Calculated properties

crystal	space group	case	functional	remark	result
a-In–Ga–Zn–O with cation ratio In:Ga:Zn = 1:4:1	-	O atom (of a hydroxyl; neighbours Ga at 1.86 Å (which has 4 O), Zn at 2.02 Å (5 O); H at 0.969 Å; 0.97 Å from the defect) at interstitial H (charge +1; as a hydroxyl; nearest metals Ga at 2.3 Å, Zn at 2.5 Å, Ga at 2.5 Å, Ga at 2.5 Å and Zn at 2.8 Å)	HSE06 on r2SCAN geometries	such values missed their lab check; a learned potential made the glass	¹⁷O quadrupolar coupling constant C_Q 7.43 MHz; electric-field-gradient (EFG) asymmetry η 0.76
pair of neutral Kr and Hf atoms in vacuum	-	lowest electronic state found, relative to the separate atoms	scalar-relativistic LDA	not checked against measurements; lacks spin-orbit coupling, which matters here	interatomic potential at 1.8 Å 8.697 eV; interatomic potential at 2 Å 3.843 eV; interatomic potential at 2.2 Å 1.611 eV; interatomic potential at 2.4 Å 0.592 eV; interatomic potential at 2.6 Å 0.165 eV; interatomic potential at 2.8 Å -0.003 eV
AlCl3 on Si(100)-(2×1) with each dimer atom capped by a single H	-	coverage 0.85 per nm², intact	RPA@PBEsol//r2SCAN+rVV10	not checked against measurements; counts from the monomer, though the vapour can be largely dimers	binding energy to the surface (negative if bound) -0.61 eV
one Al adatom on unsupported graphene with one missing C atom, under 4% biaxial tension	-	where it lands	r2SCAN+rVV10	this method missed its lab check	atom–sheet distance, measured from the sheet's mid-plane 0.48 angstrom
bare (111)-oriented rhodium surface	-	F atom (bonded to 3 Rh of the surface) of reacted SF6 (split into F3S (on Rh) and 3 × F (on Rh)), coverage 1.01 per nm²	RPBE ΔSCF on r2SCAN+rVV10 geometries	its lab check passed, but had no case like this; other products may be lower	binding energy of the F 1s photoemission line (zero at the Fermi level, calibrated using one measured line) 682.72 eV
H2_ad on the ruthenium (0001) facet already bearing Cp ligands at a surface density of 1.3 nm⁻²	-	1.59 nm² cell	optB88-vdW//rev-vdW-DF2	the same calculation in rev-vdW-DF2 missed its lab check on clean surfaces	ΔE_ads (negative for stable adsorption) -0.40 eV
rutile SnO2	P42/mnm	F on O's site next to a vacancy of Sn, in its lowest form at each charge	DFT (r2SCAN)	the supercell may bias an open shell's anisotropy; not checked against measurements	dE_f/dε_∥ ((001) biaxial strain, tension positive, charge state -2, EF = E_VBM) -169 meV/%; lowest slope of formation energy vs. tensile strain among defect orientations, uniaxial stress along [100], charge -2, Fermi level at the valence band maximum -45 meV/%; strain coefficient of the formation energy (tension positive) for uniaxial loading along [100] with free lateral relaxation, most positive over orientations, charge -2, Fermi level at EV -22 meV/%
adsorbate reaction SiCH3* + H* ⟶ CH4* + Si* on the (111) surface of nickel	-	-	rev-vdW-DF2	-	stretched C-Si bond length in the TS geometry (bond breaking) 2.19 angstrom; carbon-hydrogen distance in the activated complex (bond being formed) 1.44 angstrom; modulus of the imaginary harmonic frequency of the transition structure on a rigid slab 1208 cm⁻¹; net Bader charge of the adsorbate at the transition state 0.57 e; ZPE correction to the forward barrier -0.07 eV
amorphous-phase Al2O3, θ(F) = 7.2 nm⁻²	-	reaction Al(NMe2)2* + F* → Al vacancy + AlF(NMe2)2(g) at a top Al atom (originally bonded to 2 O and 2 F), 1.11 nm² cell	rev-vdW-DF2//r2SCAN+rVV10	not checked against measurements; a state may be metastable; one patch of a glass that a learned potential made; the surface is metastable, as it has a lower form	energy change on desorption of the etch product 2.68 eV
*CH3CCH → *CH2CCH + *H over Cu(111)	-	-	rev-vdW-DF2	this method missed its lab check	forward barrier Ea,fwd, referenced to the adsorbed reactant 1.39 eV; transition-state energy referenced to the vapour-phase reactant 0.03 eV
a-In–Ga–Zn–O with cation ratio In:Ga:Zn = 2:1:3	-	O atom (bonded to 1 In, 1 Ga and 2 Zn; 3.33 Å from the defect) at an O vacancy holding one H (charge +1; as H on metal; the missing O was bonded to 2 In and 1 Zn; nearest metals Zn at 1.8 Å, In at 2.0 Å, In at 2.3 Å, In at 3.3 Å and Zn at 3.5 Å)	DFT (r2SCAN)	such values missed their lab check; a learned potential made the glass	¹⁷O quadrupolar coupling constant C_Q -1.42 MHz; electric-field-gradient (EFG) asymmetry η 0.55
P21/c HfO2 with 75% Zr on the cation sublattice in a layered arrangement that sequentially fills neighboring cation planes normal to the polar-phase a axis	-	stress-free, Zr24Hf8O64 cell	r2SCAN+rVV10	-	CN_eff(Zr) 6.7; mean bond length around Zr 2.141 angstrom; CN_eff(Hf) 6.7; mean bond length around Hf 2.130 angstrom; CN_eff(O) 3.4; mean bond length around O 2.139 angstrom
Cd dissolved interstitially in a-SiCN:H with 39% H	-	charge 0, mean over cells' lowest sites	DFT (r2SCAN)	this method missed its lab check; the glass is a bond-switching model	nearest-neighbour distance from Cd 2.61 angstrom
reactant complex of the gas-phase oxidative addition Rh(MeCp) + H2O → RhH(MeCp)(OH)	-	triplet	PBE0-D3(BJ)//ωB97X-D3(BJ)	not checked against measurements	relative enthalpy at 298 K (vs. separated reactants) -55.0 kJ/mol
α-PbO2-type TiO2 with 3 Zr for Ti in 8 formula units	-	one quasi-random cell, stress-free, space group P1	HSE06 on r2SCAN+rVV10 geometries	not checked against measurements; the α-PbO2-type cell's phonons weren't tested	theoretical Eg 4.6 eV
indium zinc oxide (amorphous, 1 In per 3 Zn)	-	O atom (bonded to 1 In and 3 Zn; 2.87 Å from the defect) at interstitial H (charge -1; as a hydroxyl; nearest metals Zn at 2.0 Å, Zn at 2.2 Å, Zn at 2.6 Å, In at 2.6 Å and Zn at 2.7 Å)	HSE06 on r2SCAN geometries	such values missed their lab check; a learned potential made the glass; it may ionize in a larger cell; metals trap two of the electrons, and in HSE06 such forms are almost never as stable as charge +1	¹⁷O quadrupolar coupling constant C_Q 3.30 MHz